Calculated properties

With r2SCAN, we obtain for the 18 O atoms (those within 4 Å of the defect) at an O vacancy with one H 2.9 Å away (charge -1; as H on metal; the missing O was bonded to 2 In, 1 Ga and 1 Zn; the metals nearest to the vacant site are Ga at 1.4 Å, In at 2.0 Å, In at 2.2 Å, Zn at 2.4 Å and Ga at 3.2 Å) in amorphous In-Ga-Zn oxide (In:Ga:Zn = 3:1:1) (remark: not checked against measurements; a learned potential made the glass; the structure isn't a minimum in HSE06; it may ionize in a larger cell; metals trap two of the electrons, and in HSE06 such forms are almost never as stable as charge +1; without the cell's charged background, about 0.2 eV higher per unit of positive charge) a mean O 1s binding energy shift in the initial-state approximation, relative to the same atoms without the defect of -0.10 eV.

With r2SCAN, we obtain for the 11 O atoms (those within 4 Å of the defect) at interstitial H (charge -1; as H on metal; nearest metals Ga at 1.6 Å, Ga at 2.0 Å, Ga at 2.9 Å, Ga at 3.0 Å and In at 3.1 Å) in amorphous indium-gallium oxide (1:2 In:Ga) (remark: not checked against measurements; a learned potential made the glass; usually not the lowest form at this charge; without the cell's charged background, about 0.2 eV higher per unit of positive charge) a mean O 1s binding energy shift in the initial-state approximation, relative to the same atoms without the defect of -0.24 eV.

With r2SCAN, we obtain for the 11 O atoms (those within 4 Å of the defect) at an O vacancy (charge +2; the missing O was bonded to 2 Ga; nearest metals Ga at 1.6 Å, Ga at 2.7 Å, Zn at 2.8 Å, Ga at 3.1 Å and In at 3.5 Å) in amorphous 1:3:2 indium-gallium-zinc oxide (remark: not checked against measurements; a learned potential made the glass; includes a lasting rearrangement of the glass; without the cell's charged background, about 0.2 eV higher per unit of positive charge) a mean O 1s binding energy shift in the initial-state approximation, relative to the same atoms without the defect of 0.14 eV.

Calculations on the 16 O atoms (those within 4 Å of the defect) at an O vacancy with one H 3.0 Å away (charge -1; as H on metal; the missing O was bonded to 2 Ga and 1 Zn; the metals nearest to the vacant site are Zn at 1.8 Å, In at 2.0 Å, In at 2.5 Å, Ga at 3.3 Å and Ga at 3.5 Å) in amorphous 2:3:1 indium-gallium-zinc oxide with r2SCAN (remark: not checked against measurements; a learned potential made the glass; metals trap two of the electrons, and in HSE06 such forms are almost never as stable as charge +1; includes a lasting rearrangement of the glass; without the cell's charged background, about 0.2 eV higher per unit of positive charge) yield a mean O 1s binding energy shift in the initial-state approximation, relative to the same atoms without the defect of 0.12 eV.

Calculations on the 13 O atoms (those within 4 Å of the defect) at an O vacancy (charge 0; the missing O was bonded to 3 In and 1 Ga; nearest metals Ga at 1.7 Å, In at 1.9 Å, In at 2.4 Å, In at 2.9 Å and In at 3.5 Å) in amorphous 10:1:1 indium-gallium-zinc oxide with r2SCAN (remark: not checked against measurements; a learned potential made the glass) yield a mean O 1s binding energy shift in the initial-state approximation, relative to the same atoms without the defect of 0.02 eV.

Calculations on the 13 O atoms (those within 4 Å of the defect) at an O vacancy holding one H (charge -1; as H on metal; the missing O was bonded to 3 In and 1 Zn; nearest metals Zn at 2.1 Å, In at 2.3 Å, In at 2.5 Å, In at 2.5 Å and In at 2.8 Å) in low-density a-InGaZnO4 model with ρ = 5.53 g·cm⁻³ with r2SCAN (remark: not checked against measurements; a learned potential made the glass; it may ionize in a larger cell; metals trap two of the electrons, and in HSE06 such forms are almost never as stable as charge +1; without the cell's charged background, about 0.2 eV higher per unit of positive charge) yield a mean O 1s binding energy shift in the initial-state approximation, relative to the same atoms without the defect of -0.19 eV.

Calculations on the 19 non-hydroxyl O atoms (those within 4 Å of the defect) at an O vacancy holding two H (charge +2; as one H on metal and a hydroxyl; the missing O was bonded to 1 In and 2 Ga; nearest metals Ga at 1.8 Å, Ga at 1.9 Å, In at 2.3 Å, Ga at 3.1 Å and Ga at 3.3 Å) in amorphous indium-gallium oxide (1:5 In:Ga) with r2SCAN (remark: not checked against measurements; a learned potential made the glass; without the cell's charged background, about 0.2 eV higher per unit of positive charge) yield a mean O 1s binding energy shift in the initial-state approximation, relative to the same atoms without the defect of 0.17 eV.

Calculations on the 12 non-hydroxyl O atoms (those within 4 Å of the defect) at interstitial H (charge +1; as a hydroxyl; nearest metals Ga at 2.4 Å, Zn at 2.6 Å, Ga at 2.7 Å, Zn at 2.9 Å and Ga at 3.1 Å) in amorphous Ga-Zn oxide (Ga:Zn = 1:1) with r2SCAN (remark: not checked against measurements; a learned potential made the glass; without the cell's charged background, about 0.2 eV higher per unit of positive charge) yield a mean O 1s binding energy shift in the initial-state approximation, relative to the same atoms without the defect of 0.07 eV.

With r2SCAN, we obtain for the 12 O atoms (those within 4 Å of the defect) at an O vacancy (charge +2; the missing O was bonded to 2 In and 2 Zn; nearest metals In at 2.4 Å, In at 2.4 Å, Zn at 2.5 Å, Zn at 2.5 Å and Zn at 2.8 Å) in amorphous indium-zinc oxide (1:2 In:Zn) (remark: not checked against measurements; a learned potential made the glass; includes a lasting rearrangement of the glass; without the cell's charged background, about 0.2 eV higher per unit of positive charge) a mean O 1s binding energy shift in the initial-state approximation, relative to the same atoms without the defect of 0.12 eV.

With r2SCAN, we obtain for the 13 O atoms (those within 4 Å of the defect) at an O vacancy holding one H (charge +1; as H on metal; the missing O was bonded to 1 In and 2 Zn; nearest metals Zn at 1.9 Å, Zn at 1.9 Å, In at 2.8 Å, Ga at 3.2 Å and Ga at 3.4 Å) in amorphous 1:1:2 indium-gallium-zinc oxide (remark: not checked against measurements; a learned potential made the glass; without the cell's charged background, about 0.2 eV higher per unit of positive charge) a mean O 1s binding energy shift in the initial-state approximation, relative to the same atoms without the defect of 0.05 eV.

With r2SCAN, we obtain for the 11 O atoms (those within 4 Å of the defect) at interstitial H (charge -1; as H on metal; nearest metals Ga at 1.5 Å, Ga at 2.5 Å, Ga at 2.8 Å, Ga at 2.9 Å and Ga at 2.9 Å) in amorphous gallium-zinc oxide (5:1 Ga:Zn) (remark: not checked against measurements; a learned potential made the glass; usually not the lowest form at this charge; includes a lasting rearrangement of the glass; without the cell's charged background, about 0.2 eV higher per unit of positive charge) a mean O 1s binding energy shift in the initial-state approximation, relative to the same atoms without the defect of -0.12 eV.

With r2SCAN, we obtain for the 11 O atoms (those within 4 Å of the defect) at an O vacancy (charge +2; the missing O was bonded to 1 In, 1 Ga and 2 Zn; nearest metals Zn at 2.6 Å, In at 2.6 Å, Ga at 2.7 Å, Zn at 2.8 Å and Ga at 3.2 Å) in amorphous 1:1:4 indium-gallium-zinc oxide (remark: not checked against measurements; a learned potential made the glass; without the cell's charged background, about 0.2 eV higher per unit of positive charge) a mean O 1s binding energy shift in the initial-state approximation, relative to the same atoms without the defect of 0.16 eV.

Calculations on the model's 20 O atoms bonded to four Hf in the amorphous HfO2 in a stack of HfO2 on In3GaZn2O8 (both amorphous) with PBEsol on HSE06 geometries (remark: atoms' shifts narrowly missed their lab check; one small model of the interface) yield a mean O 1s chemical shift (initial state) from the average binding energy in the bulk-like region of the amorphous HfO2 of 0.19 eV, a lowest initial-state contribution to the oxygen 1s chemical shift from the mean peak position inside the amorphous HfO2 of -0.24 eV and a maximum initial-state O 1s XPS chemical shift, measured from the mean peak position inside the amorphous HfO2 of 0.66 eV.